## a-HfO2 with a surface OH coverage of 6.7 per nm², reaction O-H* + HfCp2Me2 → O-Hf(C5H5)2Me* + CH4 (HfCp2Me2 = bis(cyclopentadienyl)dimethylhafnium) at a full inhibitor layer of acetylacetone (enol) (bound by Hacac + OH* → C5H7O2* + H2O; 3.3 per nm²), less one molecule per cell,, 1.19 nm² slab cell, gas phase at 10 Pa
transition-state theory on ωB97M-V//r²SCAN+rVV10 results
remark: not checked against measurements; a higher saddle may lie on the way; a spectator ligand has slipped on or left its metal; an unconfirmed saddle; one patch of a glass that a learned potential made; with estimated vibrations
log10 of the rate constant of the reaction from the adsorbed state in s⁻¹ (250 °C): -13.0

## Si(100) (2×1) reconstructed surface with every dimer atom capped by one H, reaction Si-H* + SiH4 → Si-SiH3* + H2, 1.18 nm² slab cell, gas phase at 10 Pa
transition-state theory on ωB97M-V//r²SCAN+rVV10 results
remark: r2SCAN+rVV10 missed its lab check on sticking probabilities; with estimated vibrations
log10 of the rate constant of the reaction from the adsorbed state in s⁻¹ (250 °C): -15.2

## a-SiO2 with a surface OH coverage of 4.1 per nm², reaction [CH3O3S]* + Ru(EtCp)2 → EtCp* + [CH3O3S]Ru(EtCp) (Ru(EtCp)2 = bis(ethylcyclopentadienyl)ruthenium) at a full inhibitor layer of methanesulfonic acid (bound by MeSO3H + OH* → CH3SO3* + H2O; 3.4 per nm²), 1.45 nm² slab cell, gas phase at 10 Pa
transition-state theory on optB88-vdW//r²SCAN+rVV10 results
remark: not checked against measurements; from a constrained structure, not a true saddle; one patch of a glass that a learned potential made; the constraint may raise the top; the slab has a lower form; with estimated vibrations
log10 of the rate constant of the reaction from the adsorbed state in s⁻¹ (250 °C): -22.3

## bare (100) face of TiN, reaction MoCl5 → MoCl4* + Cl* at a full inhibitor layer of butylamine (bound by BuNH2 → C4H10N* + ½ H2; 5.6 per nm²), 1.78 nm² slab cell, gas phase at 10 Pa
transition-state theory on rev-vdW-DF2//r²SCAN+rVV10 results
remark: not checked against measurements; from a constrained structure, not a true saddle; the adsorbed precursor is ionized, so this holds only at about one per cell; with estimated vibrations
log10 of the rate constant of the reaction from the adsorbed state in s⁻¹ (400 °C): 5.3

## W (110), bare, reaction [C2H3O2]* + Hf(OiPr)4 → OiPr* + [C2H3O2]Hf(OiPr)3* (Hf(OiPr)4 = tetraisopropoxohafnium) at a full inhibitor layer of acetic acid (bound by AcOH → C2H3O2* + ½ H2; 7.4 per nm²), less one molecule per cell,, 1.48 nm² slab cell, gas phase at 10 Pa
transition-state theory on rev-vdW-DF2//r²SCAN+rVV10 results
remark: not checked against measurements; from a constrained structure, not a true saddle; with estimated vibrations
log10 of the rate constant of the reaction from the adsorbed state in s⁻¹ (250 °C): -34.5

## bare Ru(0001), reaction [C11H19O2]* + Hf(NMe2)4 → NMe2* + [C11H19O2]Hf(NMe2)3* (Hf(NMe2)4 = tetrakis(dimethylamido)hafnium) at a full inhibitor layer of 2,2,6,6-tetramethyl-3,5-heptanedione (enol) (bound by Hthd → C11H19O2* + ½ H2; 1.9 per nm²), 1.57 nm² cell, gas at 10 Pa
transition-state theory on optB88-vdW//r²SCAN+rVV10 results
remark: not checked against measurements; from a constrained structure, not a true saddle; with estimated vibrations
log10 of the rate constant of the reaction from the adsorbed state in s⁻¹ (250 °C): -24.6

## amorphous Si3N4 film surface with NH2 and NH site densities of 4.3 and 4.3 nm⁻², respectively, reaction N-H* + HfCl4 → N-HfCl3* + HCl at a full inhibitor layer of butyltrihydroxysilane (bound by Si(nBu)(OH)3 + NH2* → SiC4H11O3* + NH3; 3.4 per nm²), 1.16 nm² slab cell, gas phase at 10 Pa
transition-state theory on rev-vdW-DF2//r²SCAN+rVV10 results
remark: not checked against measurements; an unconfirmed saddle; its edge-sharing tetrahedra may be unusually reactive; one patch of a glass that a learned potential made; the slab has a lower form; with estimated vibrations
log10 of the rate constant of the reaction from the adsorbed state in s⁻¹ (250 °C): -8.9

## Cu (111), bare, reaction [C6H6N]* + Hf(NO3)4 → NO3* + [C6H6N]Hf(NO3)3 at a full inhibitor layer of aniline (bound by aniline → C6H6N* + ½ H2; 5.4 per nm²), less one molecule per cell,, 1.48 nm² slab cell, gas phase at 10 Pa
transition-state theory on optB88-vdW//r²SCAN+rVV10 results
remark: not checked against measurements; a higher saddle may lie on the way; a surface atom is drawn up, over an unknown barrier; an unconfirmed saddle; with estimated vibrations
log10 of the rate constant of the reaction from the adsorbed state in s⁻¹ (250 °C): -10.2